Calculated properties

Within r2SCAN+D3(BJ), KNaMg2Si4O10F2 (C2/m) is found to have a mean electronic relative permittivity of 2.368 and a long-wavelength refractive index (mean over directions) of 1.539.
InAl<sub>4</sub>P<sub>4</sub>Sb (R3m) was studied in DFT (PBEsol) (remark: doubtful), where its mean electronic relative permittivity equals 9.603, its mean lattice thermal conductivity at 300 K equals 26.88 W/(m K), its lattice thermal conductivity across the c axis at 300 K equals 33.24 W/(m K), its mean lattice thermal conductivity at 300 K with a single isotope of each element equals 27.10 W/(m K) and its long-wavelength refractive index (mean over directions) equals 3.099.
NaBC (P6<sub>3</sub>/mmc) (biaxially strained by +3% in the (0001) plane, cell otherwise fixed) was studied in DFT (PBEsol) (remark: doubtful), where its mean electronic relative permittivity equals 9.046 and its long-wavelength refractive index (mean over directions) equals 3.008.
Within r2SCAN+D3(BJ)-ATM, monoclinic yttrium oxide (C2/m) is found to have a mean electronic relative permittivity of 4.034 and a long-wavelength refractive index (mean over directions) of 2.009. Experimentally, it has a refractive index of 1.97 (B-type, at 589 nm, only one index listed). Experimentally, Y2O3 (Ia-3) has an electronic permittivity of 3.64.
Within DFT (PBEsol), Cs<sub>3</sub>RbPd<sub>2</sub>Te<sub>4</sub> (C2) (external pressure of 4 GPa) (remark: doubtful) is found to have a mean electronic relative permittivity of 8.249 and a long-wavelength refractive index (mean over directions) of 2.872.
Within r2SCAN+D3(BJ), Rb4Pd2SeS3 (Cm) is found to have a mean electronic relative permittivity of 5.238 and a long-wavelength refractive index (mean over directions) of 2.289.
MgIn<sub>2</sub>SiO<sub>6</sub> (R-3) was studied in AM05, where its mean electronic relative permittivity equals 4.295, its long-wavelength refractive index (mean over directions) equals 2.072 and its birefringence (extraordinary less ordinary index) equals -0.056.
Sr<sub>2</sub>CaSb<sub>2</sub> (Cmc2<sub>1</sub>) was studied in DFT (PBEsol) (remark: doubtful), where its mean electronic relative permittivity equals 9.152, its mean lattice thermal conductivity at 300 K equals 0.774 W/(m K), its mean lattice thermal conductivity at 300 K with a single isotope of each element equals 0.776 W/(m K) and its long-wavelength refractive index (mean over directions) equals 3.025.
ordered Na<sub>0.75</sub>Li<sub>0.25</sub>Br (Pm-3m) was studied in DFT (PBEsol), where its mean electronic relative permittivity equals 3.049, its long-wavelength refractive index (mean over directions) equals 1.746 and its birefringence (extraordinary less ordinary index) equals 0.000.
MgHgZn<sub>2</sub>Se<sub>4</sub> (I-42m) was studied in r2SCAN+D4, where its mean electronic relative permittivity equals 6.522 and its long-wavelength refractive index (mean over directions) equals 2.554.
Within DFT (r2SCAN), silver gallium sulfide (AgGaS<sub>2</sub>) (R3m) (remark: doubtful) is found to have a mean electronic relative permittivity of 8.127 and a long-wavelength refractive index (mean over directions) of 2.851. In experiments on AgGaS2 (chalcopyrite, I-42d), the electronic permittivity is 5.7 and the refractive index is 2.4 (mid-infrared).
Within DFT (r2SCAN), AgNaCdSiS<sub>4</sub> (I-4) (in the AgCuCdSiS<sub>4</sub> lattice) is found to have a mean electronic relative permittivity of 5.120, a long-wavelength refractive index (mean over directions) of 2.263 and a birefringence (extraordinary less ordinary index) of -0.083.
Within DFT (LDA), CaHgBr<sub>2</sub> (R-3m) is found to have a mean electronic relative permittivity of 3.617, a long-wavelength refractive index (mean over directions) of 1.902 and a birefringence (extraordinary less ordinary index) of -0.056.
LuSc<sub>3</sub>S<sub>4</sub>F<sub>4</sub> (I4mm) (biaxially strained by +2.25% in the (110) plane, cell otherwise fixed) was studied in DFT (PBEsol) (remark: doubtful), where its mean electronic relative permittivity equals 7.981 and its long-wavelength refractive index (mean over directions) equals 2.825.
Within DFT (PBEsol), Ag2 Al1 S4 Sb1 (#82) is found to have a mean electronic relative permittivity of 8.489 and a long-wavelength refractive index (mean over directions) of 2.914.
Within r2SCAN+D3(BJ), Li<sub>2</sub>CdSiSe<sub>2</sub>Te<sub>2</sub> (Fmm2) is found to have a mean electronic relative permittivity of 5.927 and a long-wavelength refractive index (mean over directions) of 2.434.
Within DFT (PBEsol), SnGe<sub>2</sub>N<sub>4</sub> (Imma) (remark: doubtful) is found to have a mean electronic relative permittivity of 7.549, a mean lattice thermal conductivity at 300 K of 26.24 W/(m K), a mean lattice thermal conductivity at 300 K with a single isotope of each element of 27.40 W/(m K) and a long-wavelength refractive index (mean over directions) of 2.748.
Within r2SCAN+D3(BJ)-ATM, MgZn<sub>3</sub>W<sub>4</sub>O<sub>16</sub> (P2) is found to have a mean electronic relative permittivity of 4.697 and a long-wavelength refractive index (mean over directions) of 2.167.
CaInCl<sub>3</sub> (Cmcm) was studied in DFT (r2SCAN), where its mean electronic relative permittivity equals 3.502 and its long-wavelength refractive index (mean over directions) equals 1.871.
Ba<sub>4</sub>P<sub>2</sub>ClBr (P2/m) was studied in DFT (PBEsol) (remark: doubtful), where its mean electronic relative permittivity equals 5.903 and its long-wavelength refractive index (mean over directions) equals 2.430.
Within AK13, Na2K2SSe (P4mm) is found to have a mean electronic relative permittivity of 2.708 and a long-wavelength refractive index (mean over directions) of 1.646.
Within DFT (PBEsol), Ga<sub>3</sub>BP<sub>3</sub>Sb (Amm2) (remark: doubtful) is found to have a mean electronic relative permittivity of 12.02, a mean lattice thermal conductivity at 300 K of 39.02 W/(m K), a mean lattice thermal conductivity at 300 K with a single isotope of each element of 40.64 W/(m K) and a long-wavelength refractive index (mean over directions) of 3.466.
Within N12, Li<sub>2</sub>HgSiS<sub>3</sub>Se (Cm) is found to have a mean electronic relative permittivity of 5.623 and a long-wavelength refractive index (mean over directions) of 2.371.
Li<sub>3</sub>H<sub>3</sub>I<sub>2</sub>ClBr<sub>3</sub> (Cm) (biaxial ε<sub>∥</sub> = +1%, (001) plane) was studied in r2SCAN+D3(BJ)-ATM, where its mean electronic relative permittivity equals 2.784 and its long-wavelength refractive index (mean over directions) equals 1.669.
Fr<sub>2</sub>TlInBr<sub>6</sub> (Fm-3m) was studied in DFT (r2SCAN), where its mean electronic relative permittivity equals 3.670, its long-wavelength refractive index (mean over directions) equals 1.916 and its birefringence (extraordinary less ordinary index) equals 0.000.
Within r2SCAN+D3(BJ)-ATM, CsRb<sub>2</sub>AuC<sub>4</sub>N<sub>4</sub> (Cc) is found to have a mean electronic relative permittivity of 2.532 and a long-wavelength refractive index (mean over directions) of 1.591.
Be<sub>4</sub>S<sub>3</sub>O (P-43m) was studied in DFT (PBEsol), where its mean electronic relative permittivity equals 5.266, its long-wavelength refractive index (mean over directions) equals 2.295 and its birefringence (extraordinary less ordinary index) equals 0.000.
silver chloride (AgCl) (P4<sub>2</sub>/mnm) was studied in DFT (PBEsol) (remark: doubtful), where its mean electronic relative permittivity equals 3.996 and its long-wavelength refractive index (mean over directions) equals 1.999. Experiment gives AgCl (Fm-3m) an electronic permittivity of 3.92 (298 K) and a refractive index of 2.0638 (at 600 nm, 297.05 K).
RbAlBr3Cl3 (P1) was studied in DFT (r2SCAN), where its mean electronic relative permittivity equals 2.710 and its long-wavelength refractive index (mean over directions) equals 1.646.
Within DFT (r2SCAN), Mg<sub>2</sub>Zn<sub>2</sub>CdS<sub>2</sub>Te<sub>3</sub> (Cm) is found to have a mean electronic relative permittivity of 5.893 and a long-wavelength refractive index (mean over directions) of 2.428.
Within DFT (r2SCAN), SiSO (I2<sub>1</sub>2<sub>1</sub>2<sub>1</sub>) is found to have a mean electronic relative permittivity of 3.382 and a long-wavelength refractive index (mean over directions) of 1.839.
MgBe<sub>2</sub>Se<sub>2</sub>S (Cc) was studied in DFT (r2SCAN), where its mean electronic relative permittivity equals 4.946 and its long-wavelength refractive index (mean over directions) equals 2.224.